Calculated properties

Within r2SCAN, the Ca_Si defect in 4H-silicon carbide (4H polytype, -2 charge state, Si site with 4 C neighbors at 1.88–1.89 Å) (remark: such values missed their lab check) is found to have an initial-state C 1s core-level binding-energy shift relative to the perfect crystal, averaged over 3 atoms 2.2 Å from the defect center of -2.21 eV, an initial-state C 1s core-level binding energy shift relative to the pristine crystal for an atom 2.3 Å from the defect center of -2.05 eV and an initial-state C 1s core-level binding energy shift relative to the pristine crystal for an atom 3.0 Å from the defect center of -0.57 eV.